A v_Cd (q = 0) center in ordered Cd0.5Mg0.5S (No. 156) (36-atom supercell, referenced to the pure elements) was studied in PET-OMat-S (machine-learned potential), where its ΔEf equals 4.0 eV.
A v_Hf (q = 0) center in HfTa2C3 (No. 71) (30-atom supercell, referenced to the pure elements) was studied in DFT (LDA), where its ΔEf equals 6.1 eV.